With SevenNet-0 (machine-learned potential), we obtain for TiMnFe4 (F-43m) (+3.38% shear strain between [001] and [110]) an energy relative to the unstrained structure of 2.905 meV per atom and a shear component of the stress tensor of 2.230 GPa. With PBEsol, we obtain for monoclinic Ag2CdGeSe3Te (Cm, monoclinic) (-1% strain applied along the [100] axis) an energy relative to the unstrained structure of 0.436 meV per atom and a uniaxial stress σ (positive in tension) of -0.450 GPa. With PBEsol, we obtain for tetragonal Os2PO5 (I4_1/amd, tetragonal) (-3% strain applied along the [001] axis) (remark: doubtful) an energy relative to the unstrained structure of 4.588 meV per atom. Calculations on CoPdNi (Imm2) (+1.6% biaxial strain in the (001) plane, other dimensions held) with MACE-MPA-0 (machine-learned potential) yield an energy relative to the unstrained structure of 8.331 meV per atom and an average in-plane normal stress (+ tensile, − compressive) of 6.342 GPa. Calculations on orthorhombic BaSrGa6AlIn (Imm2, orthorhombic) (+2% isotropic strain within the (010) plane) with PET-MAD-S 1.6 (machine-learned potential) yield an energy relative to the unstrained structure of 5.502 meV per atom and an average in-plane normal stress (+ tensile, − compressive) of 1.872 GPa. With MACE-MPA-0 (machine-learned potential), we obtain for hexagonal Ti2AlN (P6_3/mmc, hexagonal) (+1.5% isotropic strain within the (11-20) plane) an energy relative to the unstrained structure of 6.580 meV per atom and an average in-plane normal stress (+ tensile, − compressive) of 5.141 GPa. Calculations on orthorhombic AgAu2Pb (Cmc2_1, orthorhombic) (-2.25% biaxial strain in (100), no Poisson relaxation) with PBEsol yield an energy relative to the unstrained structure of 15.68 meV per atom and an average in-plane normal stress (+ tensile, − compressive) of -5.937 GPa. Calculations on trigonal In2Ga3Al3As8 (P3m1, trigonal) (-1.6% isotropic strain within the (10-10) plane) with r2SCAN yield an energy relative to the unstrained structure of 5.937 meV per atom and an average in-plane normal stress (+ tensile, − compressive) of -2.451 GPa.